Simulation summary

Task: estimate the HSEsol result for a Pt-for-Ge substitution in L12 Ni<sub>3</sub>Ge [Pm-3m, no. 221] (1 in 8).
Answer: density of states within about 0.4 eV of the Fermi energy 0.576 states/eV per atom

Q: What does BEEF-vdW give for a Fe-for-Ru substitution in MgRu<sub>2</sub>Ge<sub>2</sub> [P4/mbm, no. 127] (1 in 12) (remark: doubtful: it includes the strain energy of another functional's geometry)?
A: The substitutional energy is 0.67 eV.

Q: What does SG4 give for Pb<sub>3</sub>CdS<sub>4</sub> [Imm2, no. 44] (remark: doubtful)?
A: The conduction-band effective mass is 0.20 mₑ.

Q: What does HSE give for MgAuSe<sub>2</sub>O<sub>6</sub> [P-1, no. 2]?
A: The density of states within about 0.4 eV of the Fermi energy is 0.166 states/eV per atom.

Task: estimate the GGA-PBEsol result for MgHgZn<sub>2</sub>Se<sub>4</sub> [Cm, no. 8].
Answer: hole eff. mass (directional harmonic avg.) 0.277 mₑ, shear modulus (VRH average) 19.29 GPa, E<sub>VRH</sub> 51.82 GPa, VRH Poisson's ratio 0.343, speed of sound (longitudinal, polycrystalline) 3.792 km/s and isotropic aggregate V<sub>S</sub> 1.852 km/s

Q: What does HSE give for an As-for-Bi substitution in Pt<sub>5</sub>GaBi [P4/mmm, no. 123] (1 in 4)?
A: The density of states within about 0.4 eV of the Fermi energy is 0.190 states/eV per atom.

Q: What does GGA-PBEsol give for Co2Ni3PtCu8 [C2]?
A: The crystallographic density D<sub>x</sub> is 10.47 g cm⁻³, the mean nearest-neighbour (NN) spacing is 2.449 angstrom, the length of lattice vector a is 4.390 angstrom, the unit cell dimension b is 17.53 angstrom, the unit-cell parameter c is 4.389 angstrom and the conventional unit cell angle β is 110.4 deg.

Task: estimate the PET-OMAD-S (machine-learned potential) result for a neutral Pt vacancy (site 4 of 5) in Y3Pt12Ga [P4/mmm] (32-atom cell, from the pure elements).
Answer: ΔE<sub>f</sub> 1.47 eV

Task: estimate the r2SCAN+rVV10 result for an Al-for-Ga substitution (14-fold site) in YRuGa<sub>3</sub> [Pm-3m, no. 221] (1 in 18).
Answer: density of states within about 0.4 eV of the Fermi energy 0.396 states/eV per atom

Task: estimate the HISS result for the WSi<sub>2</sub>C<sub>3</sub> (010) surface [Imm2, no. 44] (14.3 Å film) (remark: doubtful: it includes the strain energy of another functional's geometry).
Answer: surface energy γ 1.31 J/m^2

Task: estimate the r²SCAN result for the KNOF<sub>2</sub> (100) surface [Pnma, no. 62] (6.9 Å film).
Answer: mean nearest-neighbour (NN) spacing 1.723 angstrom, film thickness (nucleus to nucleus) 6.468 angstrom and minimum nearest-neighbour distance 1.130 angstrom

Q: What does r²SCAN give for rock-salt barium monoxide [Fm-3m, no. 225]?
A: The length of lattice vector a is 5.544 angstrom.
Measurements on it find a = 5.52 Å (sodium chloride structure, 298 K).

Q: What does r²SCAN give for an Ag-for-Rh substitution in ScRhPtSn [I-4m2, no. 119] (1 in 8)?
A: The length of lattice vector a is 4.254 angstrom, the unit-cell parameter c is 7.543 angstrom, the average distance from the impurity site to the 12 nearest atoms is 2.933 angstrom and the change in average atomic volume is 1.191 %.

Task: estimate the GGA-PBEsol result for Fe<sub>2</sub>CoNi<sub>2</sub> [R-3m, no. 166].
Answer: C<sub>13</sub> 104.0 GPa, C<sub>33</sub> 387.1 GPa, C<sub>44</sub> 57.91 GPa, largest atomic spin magnetic moment 2.349 μB, VRH Poisson's ratio 0.329 and speed of sound (longitudinal, polycrystalline) 5.439 km/s

Task: estimate the HSE result for the C14 Be<sub>2</sub>Re (10-10) surface (7.5 Å film).
Answer: calculated energy gap 0.00 eV

Q: What does r2SCAN+D3(BJ)-ATM give for the MgScZrIr (110) surface [F-43m, no. 216] (9.4 Å film)?
A: The electron work function is 3.96 eV.

Task: estimate the PBEsol+SOC result for χ-WCo<sub>3</sub>.
Answer: density of states within about 0.4 eV of the Fermi energy 0.841 states/eV per atom, largest atomic spin magnetic moment 0.315 μB and largest single-atom μ<sub>orb</sub> (magnitude) 0.012 μB

Q: What does SevenNet-l3i5 (machine-learned potential) give for the SrAu<sub>2</sub>Cu (10-10) surface [R-3m, no. 166] (6.4 Å film)?
A: The surface energy γ is 0.75 J/m^2.

Q: What does HSE give for a neutral Y vacancy (next to 1 Au and 1 O) in Y<sub>4</sub>AuGaO [P2<sub>1</sub>/m, no. 11] (28-atom cell)?
A: The density of states within about 0.4 eV of the Fermi energy is 0.401 states/eV per atom.

Q: What does r²SCAN give for a neutral interstitial H atom in cubic perovskite caesium cadmium chloride (35-atom cell, from the pure elements)?
A: The ΔE<sub>f</sub> is 2.06 eV.

Q: What does HSE12s give for Zr<sub>3</sub>SiO [Cmcm, no. 63]?
A: The density of states within about 0.2 eV of the Fermi energy is 0.276 states/eV per atom.

Q: What does BEEF-vdW give for As substituting for S (site 7 of 7) in W3SnS7Se [P3m1] (1 in 21)?
A: The density of states within about 0.4 eV of the Fermi energy is 0.173 states/eV per atom.

Q: What does rMS-RPBEl give for ScRu<sub>6</sub>P<sub>4</sub> [P-6m2, no. 187]?
A: The density of states within about 0.4 eV of the Fermi energy is 0.442 states/eV per atom.

Q: What does DFT-LDA give for the In<sub>2</sub>AlAs<sub>3</sub> (10-10) surface [P6<sub>3</sub>mc, no. 186] (7.3 Å film)?
A: The ionization potential is 5.12 eV.